Computed values

Task: estimate the B3LYP-D4/C-PCM result for the second transition state in the aqueous cleavage of the Si-Ge bond of SiH(OH)2-GeH3 (a cluster model of SiGe) by acid hydrolysis with H3O⁺ (3 further explicit waters, etchant at 1 mol/L, direct path with no adduct; at this point: 2 H transfers).
Answer: Si-Ge bond distance (bond to the leaving group) 4.113 Å and imag. freq. (abs. value) 923 1/cm

Task: estimate the B3LYP-D4/C-PCM result for the intermediate in H3PO4-assisted hydrolysis of the Si-Ge bond of Si(GeH3)3-GeH3, a SiGe cluster model, in aqueous solution (3 further explicit waters, etchant at 1 mol/L, direct path with no adduct; at this point: with the bond broken and a new group on the center).
Answer: Si-Ge bond distance (bond to the leaving group) 4.366 Å, Si-O bond length (entering group) 1.699 Å and angle between the newly bound group and the leaving group at the reaction center 42 degrees

Task: estimate the B3LYP-D4/C-PCM result for the first transition state for Si-Ge bond cleavage by F⁻ in the SiGe cluster model Si(OH)2F-GeH3 in water (3 further explicit waters, etchant at 1 mol/L, associative path; at this point: Si-F forms).
Answer: Si-Ge bond distance (bond to the leaving group) 2.375 Å, imag. freq. (abs. value) 98 1/cm, forming Si–F bond distance 2.393 Å and angle between the incoming and leaving groups at the reaction center 75 degrees

Task: estimate the B3LYP-D4/C-PCM result for the transition state in the aqueous cleavage of the Si-Ge bond of SiH3-GeH3 (a cluster model of SiGe) by HF with H3O⁺ (3 further explicit waters, etchant at 1 mol/L, its parts already together, direct path with no adduct; at this point: Si-F forms, Si-Ge breaks and 3 H transfers).
Answer: Si-Ge bond distance (bond to the leaving group) 2.819 Å, imag. freq. (abs. value) 102 1/cm, forming Si–F bond distance 1.737 Å and angle between the incoming and leaving groups at the reaction center 171 degrees